compound	space group	case	measured	functional	result
Y2LuAlS6	R3, No. 146	-	-	PBEsol	wavenumber of the lowest-lying optical phonon at the Brillouin zone centre (negative if imaginary) 83.31 1/cm; one-third of the trace of the high-frequency dielectric tensor 6.954; directionally averaged long-wavelength refractive index 2.637; optical birefringence (extraordinary minus ordinary) -0.013
MgHg2ZnTe4	P3m1	+1.12% shear strain between [11-20] and [0001]	-	PBEsol	wavenumber of the lowest-lying optical phonon at the Brillouin zone centre (negative if imaginary) 18.50 1/cm
TiNBr	R-3m, No. 166	-	-	r²SCAN+D3(BJ)	wavenumber of the lowest-lying optical phonon at the Brillouin zone centre (negative if imaginary) 85.00 1/cm
cubic perovskite RbMgCl3	-	(110) plane strained biaxially by +0.5%	-	PET-OMAD-S+D3(BJ) (machine-learned potential)	wavenumber of the lowest-lying optical phonon at the Brillouin zone centre (negative if imaginary) 70.94 1/cm
RbInW2O8	P-3m1, No. 164	-	-	PBEsol	wavenumber of the lowest-lying optical phonon at the Brillouin zone centre (negative if imaginary) 22.59 1/cm; one-third of the trace of the high-frequency dielectric tensor 2.890; directionally averaged long-wavelength refractive index 1.700; optical birefringence (extraordinary minus ordinary) -0.044
TiTe3	P2_1/m, No. 11	at a pressure of 2 GPa	-	HSE06+D3(BJ)	wavenumber of the lowest-lying optical phonon at the Brillouin zone centre (negative if imaginary) 43.63 1/cm
Hf4Ru	I4/m, No. 87	-	-	PET-MAD-S 1.6 (machine-learned potential)	wavenumber of the lowest-lying optical phonon at the Brillouin zone centre (negative if imaginary) 61.51 1/cm
monoclinic HfO2	-	-	HfO2 (monoclinic, P21/c): refractive index 1.89 (film, at 630 nm, sputtered 180 min, 780 nm thick, spectrophotometry); HfO2 (phase not stated): electronic permittivity 4 (refractive index squared)	r²SCAN+D3(BJ)-ATM	wavenumber of the lowest-lying optical phonon at the Brillouin zone centre (negative if imaginary) 115.9 1/cm; one-third of the trace of the high-frequency dielectric tensor 4.547; directionally averaged long-wavelength refractive index 2.132
CaYCuZn	F-43m	-	-	WC	wavenumber of the lowest-lying optical phonon at the Brillouin zone centre (negative if imaginary) 62.91 1/cm
Al3N2P	I-4m2, No. 119	-	-	r2SCAN	wavenumber of the lowest-lying optical phonon at the Brillouin zone centre (negative if imaginary) 189.5 1/cm
Rh2NiGe	P4/mmm, No. 123	-	-	PBEsol	wavenumber of the lowest-lying optical phonon at the Brillouin zone centre (negative if imaginary) 104.3 1/cm
Y3PdMg2	P4/mmm, No. 123	-	-	PBEsol	wavenumber of the lowest-lying optical phonon at the Brillouin zone centre (negative if imaginary) 66.14 1/cm
MgCd3Se4	R3m	-	-	PBEsol	wavenumber of the lowest-lying optical phonon at the Brillouin zone centre (negative if imaginary) 27.56 1/cm
MgTiAuCu	F-43m, No. 216	-	-	rVV10	wavenumber of the lowest-lying optical phonon at the Brillouin zone centre (negative if imaginary) 96.46 1/cm
Ga2AsTe	R-3m, No. 166	-	-	PET-MAD-S 1.6 (machine-learned potential)	wavenumber of the lowest-lying optical phonon at the Brillouin zone centre (negative if imaginary) 61.25 1/cm
WSe3	Im-3, No. 204	-	-	PET-OMAD-S (machine-learned potential)	wavenumber of the lowest-lying optical phonon at the Brillouin zone centre (negative if imaginary) 62.64 1/cm
Rb2AgBr3Cl	Amm2, No. 38	-	-	PBEsol	wavenumber of the lowest-lying optical phonon at the Brillouin zone centre (negative if imaginary) 52.13 1/cm
Zr4N4At3Br	Fmm2, No. 42	-	-	rVV10	wavenumber of the lowest-lying optical phonon at the Brillouin zone centre (negative if imaginary) 32.89 1/cm
Zr3S4Se2	P3m1, No. 156	-	-	r²SCAN+D3(BJ)	wavenumber of the lowest-lying optical phonon at the Brillouin zone centre (negative if imaginary) 22.82 1/cm
RbAgH3	I4/mmm, No. 139	-	-	PET-OMat-S (machine-learned potential)	wavenumber of the lowest-lying optical phonon at the Brillouin zone centre (negative if imaginary) 49.71 1/cm
HgCd4SeTe4	R3m, No. 160	(0001) plane strained biaxially by -0.75%	-	Stillinger-Weber (force field)	wavenumber of the lowest-lying optical phonon at the Brillouin zone centre (negative if imaginary) 28.27 1/cm
Zn2STe	P-4m2	-	-	HSE06	wavenumber of the lowest-lying optical phonon at the Brillouin zone centre (negative if imaginary) 71.64 1/cm
AsSBr	P2_1/m, No. 11	-	-	PBEsol+D3	wavenumber of the lowest-lying optical phonon at the Brillouin zone centre (negative if imaginary) 81.68 1/cm
HgCd2Sn2Te5	Imm2	-	-	PET-OMAD-S (machine-learned potential)	wavenumber of the lowest-lying optical phonon at the Brillouin zone centre (negative if imaginary) 26.74 1/cm